Computed values

[GGA-PBEsol] CaMgO4 (space group P21/c) (remark: doubtful): orientationally averaged effective hole mass (harmonic average) = 1.937 m₀
[GLLB-SC] trigonal SnHgS2 (space group P-3m1): orientationally averaged effective hole mass (harmonic average) = 0.599 m₀
[GGA-PBEsol] Hf2Ni2GaSb (space group I-42d): orientationally averaged effective hole mass (harmonic average) = 0.589 m₀
[mBEEF] orthorhombic LiMg2InSe4 (space group Ama2): orientationally averaged effective hole mass (harmonic average) = 0.660 m₀
[r2SCAN+D3(BJ)] monoclinic BaSeP2O8 (space group C2/m) (remark: doubtful): orientationally averaged effective hole mass (harmonic average) = 2.581 m₀
[r2SCAN+rVV10+SOC] rhombohedral Zn5SSe3Te (space group R3m): orientationally averaged effective hole mass (harmonic average) = 0.272 m₀
[TASK] tetragonal CsRbMg2P2 (space group P4mm) (remark: doubtful): orientationally averaged effective hole mass (harmonic average) = 0.900 m₀
[DFT-LDA] H2AlCl5 (space group P1) (remark: doubtful): orientationally averaged effective hole mass (harmonic average) = 4.342 m₀
[rev-vdW-DF2] triclinic ZnHg2Se3 (space group P1): orientationally averaged effective hole mass (harmonic average) = 0.694 m₀
[r²SCAN] tetragonal Ba2SrCaTi4O12 (space group I4mm) (remark: doubtful): orientationally averaged effective hole mass (harmonic average) = 1.367 m₀
[HISS] rhombohedral CsCrSe2 (space group R-3m): orientationally averaged effective hole mass (harmonic average) = 0.536 m₀, largest atomic spin magnetic moment = 3.287 μB
[r²SCAN] rhombohedral Zn2HfGeO6 (space group R3) (remark: doubtful): orientationally averaged effective hole mass (harmonic average) = 1.346 m₀